DFT results

When Sr3Co(CN)3 in P63/m is calculated with r²SCAN, the density is 3.78 g/cm³, the energy above competing phases is -100 meV/atom and the cohesive energy is 5.47 eV/atom.

We ran r2SCAN+rVV10 on As2 Cs2 Ga1 Na1 in Ibam and found that its density is 4.59 g/cm³, its energy above competing phases is -50 meV/atom and its cohesive energy is 2.65 eV/atom.

We ran r²SCAN on zircon-type NbBO4 and found that its density is 5.23 g/cm³, its energy above competing phases is -53 meV/atom and its cohesive energy is 6.80 eV/atom. In experiments on NbBO4 (I41/amd), the density is 5.27 g/cm³ (zircon type, X-ray density).

When Mo1 O5 Te1 in P21 is calculated with r2SCAN+rVV10, the density is 4.92 g/cm³, the energy above competing phases is 23 meV/atom and the cohesive energy is 4.91 eV/atom.

We ran r²SCAN on K1 Li1 Pb2 Te3 in R3m and found that its density is 5.86 g/cm³, its energy above competing phases is 25 meV/atom and its cohesive energy is 2.93 eV/atom.

We ran r2SCAN+rVV10 on Al2 N3 Sc1 in R3m and found that its density is 3.55 g/cm³ and its cohesive energy is 6.05 eV/atom.

We ran r²SCAN on Co2 Ir1 Ti1 in P4/mmm and found that its density is 11.63 g/cm³, its energy above competing phases is 77 meV/atom, its cohesive energy is 5.72 eV/atom and its states at Fermi level is 0.65 per eV per atom.

When O5 Ta2 in C2/m is calculated with r²SCAN, the density is 7.59 g/cm³, the energy above competing phases is 14 meV/atom and the cohesive energy is 7.38 eV/atom. Measurements on O5 Ta2 (phase not stated) find a density of 8.02 g/cm³ and a cohesive energy of 7.16 eV per atom (atomization enthalpy at 298 K, from measured heats, thermochemical cycle).

When In1 Se2 Tl1 in R-3m is calculated with r2SCAN+rVV10, the density is 7.42 g/cm³, the energy above competing phases is 16 meV/atom and the cohesive energy is 3.25 eV/atom. As measured, In1 Se2 Tl1 (tetragonal, I4/mcm) has a density of 7.18 g/cm³ (single crystal, 293 K).

When B2 Re5 Si1 W2 in P4/mbm is calculated with r²SCAN, the density is 17.57 g/cm³, the cohesive energy is 7.27 eV/atom and the states at Fermi level is 0.52 per eV per atom.

When F1 Fe1 H5 Sr2 in I4mm is calculated with r2SCAN+rVV10, the density is 4.21 g/cm³, the energy above competing phases is 103 meV/atom and the cohesive energy is 3.44 eV/atom.

We ran r²SCAN on Ir2 Na1 Si2 in I4/mmm and found that its density is 9.46 g/cm³ and its states at Fermi level is 0.447 per eV per atom.

When Li1 Na1 O4 W1 in Cmcm is calculated with r²SCAN, the density is 4.89 g/cm³, the energy above competing phases is 39 meV/atom and the cohesive energy is 5.48 eV/atom.

We ran r²SCAN on O2 Zr1 in P21/m and found that its density is 5.77 g/cm³ and its cohesive energy is 7.51 eV/atom. Measurements on O2 Zr1 (baddeleyite, P21/c) find a density of 5.82 g/cm³ (measured specific gravity, natural mineral). Measurements on O2 Zr1 (phase not stated) find a cohesive energy of 7.7 eV per atom (heat of atomization, solid oxide).

We ran r2SCAN+rVV10 on LaPSeS3 in P21/c and found that its density is 3.79 g/cm³ and its cohesive energy is 4.53 eV/atom.

When AgFeS2 in I-42d is calculated with r2SCAN+rVV10, the density is 4.63 g/cm³, the energy above competing phases is 7 meV/atom and the cohesive energy is 3.98 eV/atom. In the lab, AgFeS2 (I-42d) shows a density of 4.53 g/cm³ (chalcopyrite).

When 2M-WS2 is calculated with r2SCAN+rVV10, the density is 7.49 g/cm³, the energy above competing phases is 176 meV/atom, the cohesive energy is 5.59 eV/atom and the states at Fermi level is 0.32 per eV per atom. Experiment gives WS2 (P63/mmc) a density of 7.51 g/cm³ and a cohesive energy of 5.71 eV per atom (heats of formation).

When NaTiO(PO4) in Cc is calculated with r²SCAN, the density is 3.35 g/cm³, the energy above competing phases is -16 meV/atom and the cohesive energy is 5.73 eV/atom.

We ran r²SCAN on Mg2 Pd5 Zn3 in Cmmm and found that its density is 8.89 g/cm³, its energy above competing phases is 2 meV/atom, its cohesive energy is 3.49 eV/atom and its states at Fermi level is 0.23 per eV per atom.

We ran r²SCAN on Fe1 Ni2 P2 in P3m1 and found that its density is 6.57 g/cm³, its energy above competing phases is 253 meV/atom, its cohesive energy is 4.39 eV/atom and its states at Fermi level is 0.40 per eV per atom.

When Be4 P2 Rh2 Sr1 in P4/mmm is calculated with r²SCAN, the density is 5.08 g/cm³, the energy above competing phases is 109 meV/atom, the cohesive energy is 4.51 eV/atom and the states at Fermi level is 0.14 per eV per atom.

We ran r2SCAN+rVV10 on B2 LaHg and found that its density is 9.73 g/cm³, its energy above competing phases is -36 meV/atom, its cohesive energy is 3.08 eV/atom and its states at Fermi level is 1.02 per eV per atom.

When N4 W1 Zn3 in Pmn21 is calculated with r²SCAN, the density is 7.43 g/cm³, the energy above competing phases is -188 meV/atom and the cohesive energy is 4.36 eV/atom.

We ran r2SCAN+rVV10 on vacancy-ordered double perovskite Rb2ZrCl6 and found that its density is 3.10 g/cm³, its energy above competing phases is -133 meV/atom and its cohesive energy is 4.07 eV/atom. In experiments on it, the density is 2.94 g/cm³ (298 K).